Simulation summary

M-phase (P21/c) HfO₂ (110) film with 8 layers of metal ions and vacuum on both sides, under +3% biaxial strain, clean surfaces | r²SCAN+rVV10 (remark: not checked against measurements) | average metal–oxygen bond distance for surface O bonded to 2 cations: 1.98 Å | ⟨q_Bader⟩ of surface O_2c: -1.25 e | average metal–oxygen bond distance for surface O bonded to 3 cations: 2.13 Å | ⟨q_Bader⟩ of surface O_3c: -1.31 e
a free-standing (001) film of 6 cation layers cut from polar orthorhombic (Pca21) ZrO2, polar axis c, with 1 × (O added as a peroxide) on each face per 27 Å² cell, faces named by its polarization as cut | r²SCAN+rVV10 (remark: not checked against measurements; the film left that phase as it relaxed, and what it became depends on the search) | average bond length of 2-fold coordinated O at the positive polar surface: 2.03 Å | ⟨q_Bader⟩ of O_2c at the positive polar surface: -1.25 e | average bond length of 3-fold coordinated O at the positive polar surface: 2.07 Å | ⟨q_Bader⟩ of O_3c at the positive polar surface: -1.28 e | average bond length of 4-fold coordinated O at the positive polar surface: 2.25 Å | ⟨q_Bader⟩ of O_4c at the positive polar surface: -1.36 e
a free-standing (010) film of 6 cation layers cut from antipolar orthorhombic (Pbca) Hf0.5Zr0.5O2, indexed on a 10.0 × 5.2 × 5.1 Å cell, Hf and Zr in alternate planes, at -1.5% biaxial strain, bare | r²SCAN+rVV10 (remark: not checked against measurements) | mean bond length of oxygen with 2 cation neighbours on the face of lower vacuum level E_vac: 1.98 Å | mean net Bader charge of O with 2 nearest-neighbor cations at the face with the lower E_vac: -1.24 e | mean bond length of oxygen with 3 cation neighbours on the face of lower vacuum level E_vac: 2.14 Å | mean net Bader charge of O with 3 nearest-neighbor cations at the face with the lower E_vac: -1.34 e